DFT results

We ran HSE06 on Al5GaN5P (space group P3m1) (biaxial ε_∥ = +2%, (0001) plane) and found that its density of states within about 0.4 eV of the Fermi level is 0.024 states/eV per atom.
When PtSTe (space group P3m1) is calculated with rVV10, the density of states within about 0.4 eV of the Fermi level is 0.315 states/eV per atom and the highest zone-centre vibration of the computed cell is 252.3 cm⁻¹.
We ran r²SCAN+rVV10 on CoTa5 (space group P2/m) and found that its density of states within about 0.4 eV of the Fermi level is 0.717 states/eV per atom, its spin polarisation near the Fermi level is -2.01 % and its largest spin moment on one atom is 1.410 μB.
When B4HfY (space group P6/mmm) (superlattice, 1/1 stacking) is calculated with WC, the density of states within about 0.4 eV of the Fermi level is 0.226 states/eV per atom.